{"compound": "(10-18) Na3CaLaN surface", "space_group": "P3m1", "method": "r2SCAN+rVV10", "surface energy per unit area [J/m^2]": 0.54}